monoclinic NbAs2 (space group C2/m) by DFT-r2SCAN → frequency of the lowest Γ-point optical mode (negative values denote imaginary frequencies) 134.1 cm⁻¹
L12 Co3Ti, -1.5% biaxial strain in the (001) plane by DFT-PBEsol (remark: doubtful: the cells may be in different spin or electronic states, so their differences needn't come from the stated change) → frequency of the lowest Γ-point optical mode (negative values denote imaginary frequencies) 207.1 cm⁻¹
orthorhombic ordered Sc0.25In0.5Al0.25N (space group Amm2) by DFT-PBEsol → frequency of the lowest Γ-point optical mode (negative values denote imaginary frequencies) 86.43 cm⁻¹, average electronic part of the relative permittivity 6.796, n_avg (long-wavelength limit, mean over directions) 2.607
Nb5Ag (space group P4/mmm), on the lattice of Nb5Cu by DFT-r2SCAN → frequency of the lowest Γ-point optical mode (negative values denote imaginary frequencies) 73.20 cm⁻¹